| Formula | Case | Functional | Remark | Minimum interatomic distance between N of the adsorbed molecule and H of the inhibitor layer [angstrom] | Vertical position of the precursor's Mo atom relative to the topmost non-hydrogen atom of the unperturbed layer, positive above [angstrom] | net charge of the adsorbed molecule by Bader charge analysis [e] |
|---|---|---|---|---|---|---|
| a-SiO2 slab with 4.1 surface OH per nm² | tetrakis(dimethylamido)molybdenum adsorbed on a full inhibitor layer of bis(dimethylamino)dimethylsilane (bound by SiMe2(NMe2)2 + H* → SiC4H12N* + C2H7N; 2.1 per nm²), 1.45 nm² cell | r2SCAN+rVV10 | one patch of a glass that a learned potential made; the slab has a lower form | 2.55 | 2.1 | 0.01 |